1. 6-cation-layer rutile (P42/mnm) TiO₂(101) slab in vacuum, ε∥ = +2% (biaxial), no surface passivation: HSE06 on r2SCAN+rVV10 geometries (remark: not checked against measurements) γ_surf (mean of both faces, relative to the equally strained crystal) 1.05 J m⁻², magnitude of the vacuum-level offset between the two faces 0.01 eV
2. single gas-phase pair of neutral Be and In atoms, lowest state identified, spin-unrestricted SCF: scalar-relativistic r2SCAN net number of unpaired spins at a separation of 0.125 Å 1, net number of unpaired spins at a separation of 0.15 Å 1, net number of unpaired spins at a separation of 0.2 Å 1, net number of unpaired spins at a separation of 0.25 Å 1, net number of unpaired spins at a separation of 0.3 Å 1, net number of unpaired spins at a separation of 0.35 Å 1
3. single gas-phase pair of neutral Sc and Ti atoms, lowest electronic state found, classical scattering, repulsive part of the potential, vs. center-of-mass energy: scalar-relativistic CCSD(T) (remark: not checked against measurements) diffusion cross-section Q⁽¹⁾ at E = 100 eV 3.24 Å², diffusion cross-section Q⁽¹⁾ at E = 300 eV 1.89 Å², diffusion cross-section Q⁽¹⁾ at E = 1000 eV 0.971 Å², diffusion cross-section Q⁽¹⁾ at E = 3000 eV 0.452 Å²
4. aluminum- and fluorine-doped tetragonal Hf₀.₅Zr₀.₅O₂ (space group P42/nmc) with Al on 3.12% of the cation sites and F on 1.56% of the anion sites, zero stress, one Zr₁₆Hf₁₅AlO₆₃F special quasirandom structure (SQS): r2SCAN+rVV10 mass density ρ 8.107 g cm⁻³, effective polar phonon frequency 182 cm^-1
5. reaction Mo((CH3)3CN)2(CH3)Cl* → Mo((CH3)3CN)2Cl* + CH3* on Mo(110): harmonic transition-state theory on optB88-vdW//rev-vdW-DF2 (remark: the same calculation in rev-vdW-DF2 missed its lab check on barriers; further bonds break past the saddle) base-10 logarithm of the per-site reverse rate constant in s⁻¹ at 300 °C and unit coverages 8.1
6. gas-phase reaction PtF2 → PtF + F: a collision-limit estimate on ωB97M(2)//PBE0-D3(BJ) (remark: not checked against measurements; spin-orbit coupling is treated only roughly) upper-bound log10 k(p→∞) at 200 °C, with k in s⁻¹ -29.4, upper-bound log10 k(p→∞) at 300 °C, with k in s⁻¹ -21.3, upper-bound log10 k(p→∞) at 400 °C, with k in s⁻¹ -15.6
7. gas-phase reaction Zr(NMe2)3(Me-amd) → Zr(NMe2)3 + Me-amd, Me-amd: N,N'-dimethylacetamidinato: PBE0-D3(BJ) (remark: not checked against measurements) reaction enthalpy for bond cleavage at 298 K 426.7 kJ mol⁻¹, entropy of reaction at 298 K and 1 bar 189 J/(mol K)
8. NiSi(010) surface step CH₃CH₂CH₂CH₂(ad) → CH₃CH₂CH₂CH(ad) + H(ad) (Ni/Si-terminated, cell edges b < a < c): rev-vdW-DF2 (remark: this method missed its lab check) activation energy from the adsorbed reactant 1.41 eV
9. α-Al₂O₃, oxygen self-interstitial (Oᵢ), N↑ − N↓ equivalent to 2 μB at q = +2 and 1 μB at q = +1: HISS (remark: the same atoms are lower as another defect; the spin is unsure; such values missed their lab check) effective phonon energy ħΩ in charge state +2, along the +2/+1 configuration coordinate 48 meV, structural relaxation energy of the q = +1 state from the atomic positions of the q = +2 state 1.93 eV, electron–phonon coupling strength (Huang–Rhys factor) in charge state +1, from the geometry of charge state +2 32, effective phonon energy ħΩ in charge state +1, along the +2/+1 configuration coordinate 55 meV, emission FWHM at 0 K for electron capture in charge state +2 0.77 eV
10. gas-phase reaction Si(OH)(OtBu)3 + H2O → Si(OH)2(OtBu)2 + tBuOH: ωB97M(2)//PBE0-D3(BJ) (remark: not checked against measurements) enthalpy change of the reaction at 298 K 6.2 kJ mol⁻¹
11. a free-standing (110) film of 4 cation layers cut from rutile (P42/mnm) GeO2, at -2% biaxial strain, bare: r2SCAN+rVV10 (remark: not checked against measurements) cation Bader charge averaged over cation layer 1 on both sides (layer 1 = outermost) 2.54 e, cation Bader charge averaged over cation layer 2 on both sides (layer 1 = outermost) 2.61 e
12. gaseous CCl2Br2, name: dibromodichloromethane: r2SCAN-D4//ωB97X-D3(BJ) (remark: not checked against measurements) VEA 0.68 eV, adiabatic electron affinity 1.75 eV, anion vertical electron detachment energy (VEDE) 2.83 eV
13. monolayer MoS2, etch step ClF3(g) → ClF2 (near the surface, with no covalent bond to it) + F (on 1 S), where the ClF2 is held as an anion (ClF3 breaking its Cl-F bond), surface unit cell of 1.40 nm²: r2SCAN+rVV10 (remark: not checked against measurements) reactant adsorption energy before reaction (negative means binding) -0.37 eV, reaction energy from the separated reactants to the product -0.41 eV
14. amorphous form of Ga₂O₃, O atom (bonded to 3 Ga at 1.82 to 1.92 Å), quenched sample no. 1, free of defects: r2SCAN (remark: such values missed their lab check; a learned potential made the glass) ¹⁷O quadrupolar coupling constant C_Q 5.40 MHz, electric field gradient asymmetry parameter 0.63
15. cyclo[CH₂CH₂CHCHCH] adsorbate on tetragonal MoSi₂(112) with Si termination: optB88-vdW//rev-vdW-DF2 (remark: the same calculation in rev-vdW-DF2 missed its lab check; the surface itself rearranges) formation energy referenced to gas-phase CH₄ and H₂ 3.84 eV
16. free-standing (100) slab of polar orthorhombic (Pca21) HfO₂ with 6 cation layers, polar c axis, 2 O replaced with F (2 F per O) on each face of a 25 Å² surface cell: r2SCAN on r2SCAN+rVV10 geometries (remark: not checked against measurements) γ_surf (mean of both faces, relative to the crystal and free HF and H2O at 0 K) -1.24 J m⁻², relative energy ΔE with the bulk m-phase (P21/c) and isolated HF and H₂O at 0 K as reference states -262.8 meV per cation, relative energy of the parent bulk polymorph, referenced to bulk monoclinic P21/c 61.7 meV per cation, reaction energy relative to the bare film per O replaced by 2 F, consuming HF and releasing H₂O (negative if favorable) -2.315 eV, magnitude of the vacuum-level offset between the two faces 0.00 eV